Computed values

DFT (r2SCAN) run on amorphous InGaZnO4, In atom (with a share of the trapped electrons; neighbours O at 2.14, 2.19, 2.25, 2.32 and 2.40 Å; nearest metal Zn at 2.73 Å; 2.82 Å from the defect) at interstitial H (charge -1; as a hydroxyl; nearest metals Zn at 2.4 Å, Zn at 2.6 Å, In at 2.8 Å, In at 2.8 Å and In at 2.9 Å) (remark: a learned potential made the glass; it may ionize in a larger cell; metals trap two of the electrons, and in HSE06 such forms are almost never as stable as charge +1) finished: additional s electron count in the atom's sphere compared with its defect-free value = 0.10
DFT (r2SCAN) run on amorphous In-Zn oxide (In:Zn = 1:3), Zn atom (with a share of the trapped electrons; neighbours O at 1.92, 1.99 and 2.13 Å; nearest metal Zn at 2.39 Å; 1.83 Å from the defect) at an O vacancy holding one H (charge -1; as H on metal; the missing O was bonded to 1 In and 3 Zn; nearest metals Zn at 1.5 Å, Zn at 1.7 Å, Zn at 1.8 Å, Zn at 2.6 Å and Zn at 2.9 Å) (remark: a learned potential made the glass; metals trap two of the electrons, and in HSE06 such forms are almost never as stable as charge +1) finished: additional s electron count in the atom's sphere compared with its defect-free value = 0.05
DFT (r2SCAN) run on a-GaZnO (Ga:Zn = 1:5), Ga atom (with a share of the trapped electrons; neighbours O at 1.93, 1.99, 2.01 and 2.08 Å; nearest metal Zn at 2.39 Å; 2.26 Å from the defect) at an O vacancy holding one H (charge -1; as H on metal; the missing O was bonded to 1 Ga and 3 Zn; nearest metals Zn at 1.4 Å, Zn at 1.9 Å, Zn at 2.0 Å, Ga at 2.3 Å and Zn at 3.3 Å) (remark: a learned potential made the glass; it may ionize in a larger cell; metals trap two of the electrons, and in HSE06 such forms are almost never as stable as charge +1) finished: additional s electron count in the atom's sphere compared with its defect-free value = 0.09
DFT (r2SCAN) run on amorphous In-Ga-Zn oxide (In:Ga:Zn = 2:1:2), Zn atom (with a share of the trapped electrons; neighbours O at 1.92, 1.98 and 2.07 Å; nearest metal In at 2.62 Å; 4.04 Å from the defect) at interstitial H (charge -1; as a hydroxyl; nearest metals Zn at 2.4 Å, Zn at 2.4 Å, Zn at 2.6 Å, In at 2.9 Å and In at 3.0 Å) (remark: a learned potential made the glass; it may ionize in a larger cell; metals trap two of the electrons, and in HSE06 such forms are almost never as stable as charge +1; includes a lasting rearrangement of the glass) finished: additional s electron count in the atom's sphere compared with its defect-free value = 0.05
DFT (r2SCAN) run on amorphous In-Zn oxide (In:Zn = 1:2), In atom (with a share of the trapped electrons; neighbours O at 2.14, 2.19, 2.31 and 2.33 Å; nearest metal Zn at 2.87 Å; 5.55 Å from the defect) at interstitial H (charge -1; as a hydroxyl; nearest metals Zn at 2.4 Å, Zn at 2.5 Å, In at 2.6 Å, In at 2.6 Å and In at 2.8 Å) (remark: a learned potential made the glass; it may ionize in a larger cell; metals trap two of the electrons, and in HSE06 such forms are almost never as stable as charge +1; includes a lasting rearrangement of the glass) finished: additional s electron count in the atom's sphere compared with its defect-free value = 0.11
DFT (r2SCAN) run on amorphous In-Ga oxide (In:Ga = 1:5), In atom (with a share of the trapped electrons; neighbours O at 2.15, 2.21, 2.21 and 2.56 Å; nearest metal Ga at 2.59 Å; 3.85 Å from the defect) at an O vacancy holding one H (charge -1; as H on metal; the missing O was bonded to 3 Ga; nearest metals Ga at 1.8 Å, Ga at 1.9 Å, Ga at 2.2 Å, Ga at 3.3 Å and Ga at 3.9 Å) (remark: a learned potential made the glass; metals trap two of the electrons, and in HSE06 such forms are almost never as stable as charge +1) finished: additional s electron count in the atom's sphere compared with its defect-free value = 0.25
DFT (r2SCAN) run on amorphous InGaZnO_x (In/Ga/Zn molar ratio 1/4/1), Zn atom (with a share of the trapped electrons; neighbours O at 1.94, 1.97 and 2.19 Å; nearest metal Ga at 2.37 Å; 2.88 Å from the defect) at interstitial H (charge -1; as a hydroxyl; nearest metals Ga at 2.4 Å, Ga at 2.4 Å, Ga at 2.4 Å, Ga at 2.5 Å and Ga at 2.8 Å) (remark: a learned potential made the glass; it may ionize in a larger cell; metals trap two of the electrons, and in HSE06 such forms are almost never as stable as charge +1) finished: additional s electron count in the atom's sphere compared with its defect-free value = 0.11
DFT (r2SCAN) run on amorphous In-Ga-Zn oxide (In:Ga:Zn = 1:1:4), Zn atom (with a share of the trapped electrons; neighbours O at 1.91, 1.99 and 2.10 Å; nearest metal Zn at 2.42 Å; 1.83 Å from the defect) at an O vacancy (charge 0; the missing O was bonded to 1 In and 3 Zn; nearest metals Zn at 1.5 Å, Zn at 1.7 Å, Zn at 1.8 Å, In at 2.3 Å and Zn at 3.3 Å) (remark: a learned potential made the glass) finished: additional s electron count in the atom's sphere compared with its defect-free value = 0.06
DFT (r2SCAN) run on a-GaZnO (Ga:Zn = 1:1), Zn atom (with a share of the trapped electrons; neighbours O at 2.01, 2.20 and 2.27 Å; nearest metal Zn at 2.49 Å; 2.59 Å from the defect) at interstitial H (charge -1; as a hydroxyl; nearest metals Zn at 2.5 Å, Ga at 2.6 Å, Zn at 2.6 Å, Zn at 2.6 Å and Zn at 2.6 Å) (remark: a learned potential made the glass; it may ionize in a larger cell; metals trap two of the electrons, and in HSE06 such forms are almost never as stable as charge +1; includes a lasting rearrangement of the glass) finished: additional s electron count in the atom's sphere compared with its defect-free value = 0.10
DFT (r2SCAN) run on amorphous InGaZnO_x (In/Ga/Zn molar ratio 4/1/1), In atom (with a share of the trapped electrons; neighbours O at 2.07, 2.10 and 2.19 Å; nearest metal In at 2.98 Å; 1.69 Å from the defect) at an O vacancy (charge 0; the missing O was bonded to 4 In; nearest metals In at 1.7 Å, In at 1.9 Å, In at 2.4 Å, In at 2.7 Å and In at 3.5 Å) (remark: a learned potential made the glass) finished: additional s electron count in the atom's sphere compared with its defect-free value = 0.14
DFT (r2SCAN) run on amorphous InGaZnO_x (In/Ga/Zn molar ratio 5/1/3), Zn atom (with a share of the trapped electrons; neighbours O at 2.00, 2.05 and 2.46 Å; nearest metal Zn at 2.51 Å; 1.84 Å from the defect) at an O vacancy (charge 0; the missing O was bonded to 2 In and 2 Zn; nearest metals Zn at 1.7 Å, Zn at 1.8 Å, In at 2.4 Å, In at 2.7 Å and Zn at 2.7 Å) (remark: a learned potential made the glass) finished: additional s electron count in the atom's sphere compared with its defect-free value = 0.09
DFT (r2SCAN) run on amorphous InGaZnO_x (In/Ga/Zn molar ratio 3/1/2), In atom (with a share of the trapped electrons; neighbours O at 2.08, 2.12, 2.19, 2.20 and 2.34 Å; nearest metal Ga at 3.07 Å; 2.19 Å from the defect) at an O vacancy holding one H (charge -1; as H on metal; the missing O was bonded to 3 In; nearest metals In at 1.5 Å, In at 2.2 Å, Ga at 2.5 Å, In at 2.7 Å and In at 3.5 Å) (remark: a learned potential made the glass; it may ionize in a larger cell; metals trap two of the electrons, and in HSE06 such forms are almost never as stable as charge +1; includes a lasting rearrangement of the glass) finished: additional s electron count in the atom's sphere compared with its defect-free value = 0.05
DFT (r2SCAN) run on a-InGaO (In:Ga = 1:1), In atom (with a share of the trapped electrons; neighbours O at 2.12, 2.32, 2.37, 2.42 and 2.51 Å; nearest metal In at 2.93 Å; 1.87 Å from the defect) at an O vacancy holding one H (charge -1; as H on metal; the missing O was bonded to 3 In; nearest metals In at 1.7 Å, In at 1.9 Å, In at 2.4 Å, Ga at 3.4 Å and In at 3.4 Å) (remark: a learned potential made the glass; metals trap two of the electrons, and in HSE06 such forms are almost never as stable as charge +1) finished: additional s electron count in the atom's sphere compared with its defect-free value = 0.15